Calculated properties

[LAK on r²SCAN geometries] amorphous indium zinc oxide with an atomic In:Zn ratio of 2:1, In atom (bonded to 6 O; 3.84 Å from the defect) at interstitial H (charge +1; as a hydroxyl; nearest metals Zn at 2.3 Å, In at 2.6 Å, In at 2.6 Å, Zn at 2.6 Å and In at 2.9 Å) (remark: such values missed their lab check, which had only other elements; a learned potential made the glass): C_Q(¹¹⁵In) = 124 MHz
[vdW-DF2] acetic acid adsorbed on bare TiN(111), ending in Ti, coverage 1.08 per nm², reacted: split into C2H3O2 (on Ti) and H (on Ti), 1 O-H bond opened (remark: the same calculation in r2SCAN+rVV10 missed its lab check; other products may be lower): reaction energy for chemisorption from the gas, with reaction at the surface (negative = exothermic) = -4.90 eV
[PBE0-D3(BJ)] gas-phase reaction WOF4(py) → WOF4 + pyridine, py: pyridine (remark: this method missed its lab check): bond strength as the dissociation enthalpy at T = 298 K = 107.6 kJ mol⁻¹, reaction entropy ΔSr (298 K, 1 bar) = 166 J/(mol K)
[PBEsol on r²SCAN+rVV10 geometries] proton bound to O at the head-to-tail 90° domain wall on (101) in tetragonal PbTiO3, charge state +1, defect at fractional coordinates (0.5, 0.5, 0) of the nonpolar parent cell, one defect per 89 Å² of domain wall (remark: not checked against measurements; the periodic cell distorts the wall's potential step; uncorrected for its images' field, which can attract the wall; a lower bound): ΔE_barrier for the DW to pass the defect, overall, easier direction = 0.177 eV, overall migration barrier of the domain wall past the defect in the harder direction = 0.191 eV
[HSE06 on r²SCAN geometries] amorphous InGaZnO4 (a-InGaZnO4), Zn atom (bonded to 4 O; 3.05 Å from the defect) at an O vacancy holding one H (charge -1; as H on metal; the missing O was bonded to 2 In and 1 Zn; nearest metals In at 2.0 Å, In at 2.1 Å, Zn at 2.4 Å, Ga at 2.8 Å and Ga at 2.9 Å) (remark: such values missed their lab check; a learned potential made the glass; metals trap two of the electrons, and in HSE06 such forms are almost never as stable as charge +1): ⁶⁷Zn NMR quadrupolar coupling parameter C_Q = 20.5 MHz
[PBE0-D3(BJ)//ωB97X-D3(BJ)] the product complex of the gas-phase silylation TiF4 + SiH2Cl2 → Ti(SiHCl2)F3 + HF, singlet (remark: not checked against measurements): enthalpy minus the summed enthalpies of the isolated reactants, all at 298 K = 147.8 kJ mol⁻¹
[RPBE//rev-vdW-DF2] reaction cyclo[C(CH2CH3)CH2CH2CHCH]* → EtCpH* + H* on Al/Ni-terminated NiAl(110), EtCpH: 1-ethylcyclopentadiene: barrier height from the adsorbed reactant to the transition state = 0.57 eV
[r²SCAN+rVV10] Si32P4O74 model of phosphosilicate glass with one phosphorus atom per eight silicon atoms, one Cl2 molecule (remark: not checked against measurements; the glass is a bond-switching model; in some cells what the saddle joins is unconfirmed, or the top is approximate, as no saddle converged, or the gas only turns or shifts at the saddle): median activation energy of permeability for 5 model cells (peak of the lowest-barrier path across the glass, gas-phase reference) = 1.45 eV, permeation activation energy EP including zero-point energy (highest point of the easiest path across the glass, gas-phase reference, 5-cell median) = 1.50 eV, median diffusion activation energy ED (5 cells, maximum along the most favourable pathway through the glass, measured from the most stable site) = 1.61 eV, migration energy Em including zero-point energy (highest point of the easiest path across the glass, relative to the most stable site, 5-cell median) = 1.62 eV
[hybrid DFT (HSE06)] rhombohedral BaTiO3 (R3m), As on O's site (remark: a charge may not be stable; not checked against measurements): emission FWHM at 300 K for hole capture in charge state -1 = 0.55 eV
[rev-vdW-DF2] adsorbed CH3C on Co/Si-terminated CoSi(100): nearest-neighbour C_ads–Si_surf distance = 1.82 angstrom, nearest-neighbour C_ads–Co_surf distance = 2.15 angstrom, d_C–C of the adsorbed species = 1.52 angstrom, C–H bond length in the adsorbate = 1.10 angstrom
[r²SCAN ΔSCF on r²SCAN+rVV10 geometries] α-cristobalite SiO2(101) surface with 4.9 single silanol groups per nm², C atom (in a molecule with no bond to the surface; bonded to H, 2 C and Ru; one of 5 alike) of intact adsorbed (2,4-dimethylpentadienyl)(ethylcyclopentadienyl)ruthenium, adsorbed at a surface density of 0.61 × 10¹⁴ per cm² (remark: its lab check passed, but had no case like this): C 1s BE (vs. E_vac of the adsorbate-free surface, one-point calibration to experiment) = 290.21 eV
[optB88-vdW//r²SCAN+rVV10] a-Si3N4 with 4.3 NH2/nm² and 4.3 NH/nm², reaction NH2* + butanal → N=C4H8* + H2O, A = 1.16 nm² per cell (remark: r2SCAN+rVV10 missed its lab check on barriers; its edge-sharing tetrahedra may be unusually reactive; one patch of a glass that a learned potential made; the slab has a lower form): activation barrier from the adsorbed state = 1.57 eV, ΔETS (vs. separated reactants) = 0.78 eV
[harmonic transition-state theory on rev-vdW-DF2] reaction Ru(dmpd)2* → Ru(CH3C(CH)CHC(CH2)CH3)(dmpd)* + H* on Ru(0001) precovered with 3.8 NH per nm², 1.59 nm² cell, dmpd: 2,4-dimethylpentadienyl (remark: this method missed its lab check on clean surfaces' barriers; the barrier may be too low, as DFT didn't follow the whole path; any barrier to entering the layer is left out; may be too fast, as any rise to the separated fragments isn't counted): base-10 logarithm of the reaction probability per incident gas molecule at 300 °C, if not blocked by the layer = -1.9
[HSE06-D3(BJ)//r²SCAN+rVV10] Si0.5Ge0.5(100) 2×1 with a single H bonded to each dimer atom, etch step (*Ge)2(*SiH)GeH + HF(g) → (*Ge)2GeHF + *SiH2 (HF breaking the Ge-Si dimer bond), surface area of 1.22 nm² per cell (remark: r2SCAN+rVV10 missed its lab check on barriers; one random arrangement of the alloy): activation energy from the adsorbed state = 1.57 eV, apparent activation barrier relative to the separated reactants = 1.43 eV, reverse activation energy = 1.78 eV, Ea,overall (largest rise from any state to a later one) = 1.57 eV
[ωB97M-V//PBE0-D3(BJ)] the gas-phase reaction CH3C(CH2)NCH2 → CH2CNCH2 + CH3 (remark: not checked against measurements): heat of reaction, ΔH, at 298 K = 365.0 kJ mol⁻¹
[HSE06 on r²SCAN+rVV10 geometries] 5-layer stack of WS2 in AbA BcB CaC AbA BaB stacking, sites labeled bottom to top, uppercase for anions and lowercase for cations (remark: not checked against measurements): theoretical energy gap = 1.62 eV
[PBE0-D3(BJ)/SMD//B3LYP-D4] solution reaction HCl + Sn(OH)3(OSi(OH)3) → Si(OH)4 + SnCl(OH)3 (solvent: water), un-ionized molecules at 1 M in pure water, without explicit solvation (remark: checked against only a few measurements): Gibbs free energy of reaction at 25 °C = -64.6 kJ mol⁻¹
[PBEsol on r²SCAN geometries] cubic ZrN (Fm-3m), substitutional titanium impurity at the zirconium site (Ti(Zr)) (remark: not checked against measurements): Ti impurity formation energy, referenced to bulk Ti and bulk Zr = 0.45 eV
[binary-encounter-Bethe (BEB) theory on Hartree-Fock orbitals with an ωB97M-V threshold] gaseous Pt(CO)2(CNMe), name: dicarbonyl(methyl isocyanide)platinum (remark: not checked against measurements; Hartree-Fock's electronic state may differ from DFT's): total ionisation cross section σ_ion for 10 eV electrons = 0.565 Å², total ionisation cross section σ_ion for 12 eV electrons = 1.45 Å², total ionisation cross section σ_ion for 15 eV electrons = 2.99 Å², total ionisation cross section σ_ion for 20 eV electrons = 5.95 Å², total ionisation cross section σ_ion for 30 eV electrons = 11.3 Å², total ionisation cross section σ_ion for 50 eV electrons = 16.1 Å²
[B2GP-PLYP-D3(BJ)//ωB97X-D3(BJ)] the gas-phase dissociative ionization e⁻ + TiF2(NMe2)2 → TiF2(NMe2)⁺ + NMe2 + 2 e⁻ (remark: not checked against measurements): thermochemical onset at 0 K = 10.66 eV
[ωB97M-V//ωB97X-D3(BJ)] gas-phase ion-pair formation e⁻ + GeMe3(OCH2CF3) → GeMe3⁺ + OCH2CF3⁻ + e⁻ (remark: not checked against measurements): thermochemical onset at 0 K = 7.95 eV
[RPBE] TiSi2 (Strukturbericht C54), (011) twin boundary, S on Si site, solute coverage of one atom per 1.13 nm², a < b < c setting (remark: not checked against measurements): Rice-Wang change in cleavage work per impurity atom (negative when embrittling), impurity left in place on cleavage = -1.72 eV
[DFT (r2SCAN)] ordinary Hf–O bond in the vicinity of the interface of amorphous HfO2 on amorphous In2O3, 2.0 Å into the amorphous HfO2 from interface 1, total charge 0, reaction: Hf-O + H2 → Hf-H + H-O (remark: one path at one site in one model; an end point may not be fully relaxed; the path dips below its end; the products have a lower arrangement; not checked against measurements): reverse activation energy = 0.43 eV, reaction energy = 0.93 eV
[binary-encounter-Bethe (BEB) theory on Hartree-Fock orbitals with an ωB97M-V threshold] gaseous CuCp(PMe3), name: (cyclopentadienyl)(trimethylphosphine)copper (remark: not checked against measurements; Hartree-Fock's electronic state may differ from DFT's): total ionisation cross section σ_ion for 8 eV electrons = 0.489 Å², total ionisation cross section σ_ion for 10 eV electrons = 1.49 Å², total ionisation cross section σ_ion for 12 eV electrons = 2.50 Å², total ionisation cross section σ_ion for 15 eV electrons = 4.31 Å², total ionisation cross section σ_ion for 20 eV electrons = 8.77 Å², total ionisation cross section σ_ion for 30 eV electrons = 16.1 Å²